Calculated properties

[r2SCAN+rVV10] In₂ZrF₆ (P-3m1): electric field gradient (EFG) V_zz at indium nuclei = -9.34 ×10²¹ V/m², quadrupole asymmetry parameter for indium = 0.00, In quadrupolar coupling constant C_Q (absolute value) = 174 MHz, highest nuclear quadrupole resonance frequency of indium = 29.1 MHz, electric field gradient (EFG) V_zz at zirconium nuclei = -1.42 ×10²¹ V/m², quadrupole asymmetry parameter for zirconium = 0.00
[r²SCAN] Sc₄PdCu₂Ag (R-3m): electric field gradient (EFG) V_zz at palladium nuclei = 1.17 ×10²¹ V/m², quadrupole asymmetry parameter for palladium = 0.00, Pd quadrupolar coupling constant C_Q (absolute value) = 18.6 MHz, highest nuclear quadrupole resonance frequency of palladium = 5.58 MHz, electric field gradient (EFG) V_zz at copper nuclei = -0.01 ×10²¹ V/m², electric field gradient (EFG) V_zz at silver nuclei = -1.38 ×10²¹ V/m²
[r2SCAN+U] Na3Cu(NO3)(P2O7)·3H2O (P21/m): electric field gradient (EFG) V_zz at copper nuclei = -15.6 ×10²¹ V/m², quadrupole asymmetry parameter for copper = 0.02, Cu quadrupolar coupling constant C_Q (absolute value) = 83.1 MHz, highest nuclear quadrupole resonance frequency of copper = 41.6 MHz, electric field gradient (EFG) V_zz at nitrogen nuclei = -0.46 ×10²¹ V/m², quadrupole asymmetry parameter for nitrogen = 0.79
[r2SCAN+rVV10] KTl₄Cl₅ (Immm): electric field gradient (EFG) V_zz at potassium nuclei = 0.48 ×10²¹ V/m², quadrupole asymmetry parameter for potassium = 0.70, K quadrupolar coupling constant C_Q (absolute value) = 0.703 MHz, highest nuclear quadrupole resonance frequency of potassium = 0.379 MHz
[r²SCAN] Ca₅AgAu₂ (I4/mcm): electric field gradient (EFG) V_zz at silver nuclei = -2.98 ×10²¹ V/m², quadrupole asymmetry parameter for silver = 0.00
[r²SCAN] Sr₃MgAg₃ (C2/m): electric field gradient (EFG) V_zz at magnesium nuclei = 0.08 ×10²¹ V/m², quadrupole asymmetry parameter for magnesium = 0.19, Mg quadrupolar coupling constant C_Q (absolute value) = 0.391 MHz, highest nuclear quadrupole resonance frequency of magnesium = 0.117 MHz
[r²SCAN] TlAgBe₂Cl₆ (C2/c): electric field gradient (EFG) V_zz at thallium nuclei = 6.77 ×10²¹ V/m², quadrupole asymmetry parameter for thallium = 0.72, electric field gradient (EFG) V_zz at silver nuclei = -2.68 ×10²¹ V/m², quadrupole asymmetry parameter for silver = 0.72, electric field gradient (EFG) V_zz at beryllium nuclei = -0.29 ×10²¹ V/m², quadrupole asymmetry parameter for beryllium = 0.65
[r²SCAN] Na₂PtF₆ (P4₂/mnm): electric field gradient (EFG) V_zz at sodium nuclei = 0.40 ×10²¹ V/m², quadrupole asymmetry parameter for sodium = 0.53, Na quadrupolar coupling constant C_Q (absolute value) = 1.01 MHz, highest nuclear quadrupole resonance frequency of sodium = 0.529 MHz
[r²SCAN] LiPdGaF₆ (P-31c): electric field gradient (EFG) V_zz at lithium nuclei = -0.036 ×10²¹ V/m², quadrupole asymmetry parameter for lithium = 0.00, Li quadrupolar coupling constant C_Q (absolute value) = 0.035 MHz, highest nuclear quadrupole resonance frequency of lithium = 0.017 MHz, electric field gradient (EFG) V_zz at gallium nuclei = 1.00 ×10²¹ V/m², quadrupole asymmetry parameter for gallium = 0.00
[r2SCAN+rVV10] RbCd₂InCl₆ (C2/c): electric field gradient (EFG) V_zz at indium nuclei = -2.28 ×10²¹ V/m², quadrupole asymmetry parameter for indium = 0.42, In quadrupolar coupling constant C_Q (absolute value) = 42.5 MHz, highest nuclear quadrupole resonance frequency of indium = 6.99 MHz
[r2SCAN+U] LiAc₃Co₂O₉ (P-3m1): electric field gradient (EFG) V_zz at lithium nuclei = -0.047 ×10²¹ V/m², quadrupole asymmetry parameter for lithium = 0.00, Li quadrupolar coupling constant C_Q (absolute value) = 0.045 MHz, highest nuclear quadrupole resonance frequency of lithium = 0.023 MHz, electric field gradient (EFG) V_zz at cobalt nuclei = 12.9 ×10²¹ V/m², quadrupole asymmetry parameter for cobalt = 0.05
[r2SCAN+rVV10] TiSb₃S₈ (R-3m): electric field gradient (EFG) V_zz at titanium nuclei = 1.50 ×10²¹ V/m², quadrupole asymmetry parameter for titanium = 0.00, Ti quadrupolar coupling constant C_Q (absolute value) = 8.95 MHz, highest nuclear quadrupole resonance frequency of titanium = 1.92 MHz, electric field gradient (EFG) V_zz at antimony nuclei = -2.36 ×10²¹ V/m², quadrupole asymmetry parameter for antimony = 0.61
[r²SCAN] Ta₆Fe₅Ni (Immm): electric field gradient (EFG) V_zz at nickel nuclei = 0.08 ×10²¹ V/m², quadrupole asymmetry parameter for nickel = 0.55, Ni quadrupolar coupling constant C_Q (absolute value) = 0.307 MHz, highest nuclear quadrupole resonance frequency of nickel = 0.161 MHz
[r²SCAN] Sc₂ZrPd₄Ge₄ (Immm): electric field gradient (EFG) V_zz at scandium nuclei = 0.62 ×10²¹ V/m², quadrupole asymmetry parameter for scandium = 0.54, Sc quadrupolar coupling constant C_Q (absolute value) = 3.31 MHz, highest nuclear quadrupole resonance frequency of scandium = 0.689 MHz, electric field gradient (EFG) V_zz at zirconium nuclei = 1.82 ×10²¹ V/m², quadrupole asymmetry parameter for zirconium = 0.79
[r2SCAN+U+rVV10] KMnVCl₆ (P312): electric field gradient (EFG) V_zz at potassium nuclei = -1.23 ×10²¹ V/m², quadrupole asymmetry parameter for potassium = 0.00, K quadrupolar coupling constant C_Q (absolute value) = 1.80 MHz, highest nuclear quadrupole resonance frequency of potassium = 0.899 MHz, electric field gradient (EFG) V_zz at manganese nuclei = 0.80 ×10²¹ V/m², quadrupole asymmetry parameter for manganese = 0.00
[r²SCAN] ScMgAgSn (Pmmm): electric field gradient (EFG) V_zz at scandium nuclei = 1.00 ×10²¹ V/m², quadrupole asymmetry parameter for scandium = 0.77, Sc quadrupolar coupling constant C_Q (absolute value) = 5.33 MHz, highest nuclear quadrupole resonance frequency of scandium = 1.07 MHz, electric field gradient (EFG) V_zz at magnesium nuclei = -0.89 ×10²¹ V/m², quadrupole asymmetry parameter for magnesium = 0.93